First-principles data

[Ti(H₂PO₄)(H₂O)₅]²⁺ complex in water, octahedral, doublet, ligand bound by 1 phosphoryl O, protonated at phosphoryl O ×2; ligand, in any protonation state: phosphate by B3LYP-D4/C-PCM with no outer waters -> bond length from Ti to the ligand's phosphoryl O 1.906 Å, shortest bond length from Ti to water 2.063 Å, longest bond length from Ti to water 2.145 Å